DFT results

We ran r2SCAN+rVV10 on P21/c ZrO2 with 6.25% of the cations replaced by Si (0 GPa, Zr30Si2O64 quasirandom supercell, single configuration) (remark: not checked against measurements) and found that its Hill average of the bulk modulus, K_H is 200 GPa and its Hill average of the shear modulus, μ_H is 87 GPa.
When an extra Al atom in amorphous Cu50Zr50 (relaxed from the largest voids, mean over sites) is calculated with RPBE on r2SCAN geometries (remark: the same calculation in r2SCAN missed its lab check; a learned potential made the glass; other atoms move most in some hops; single hops understate the barrier to diffusion), the smallest single-jump activation barrier is 0.64 eV.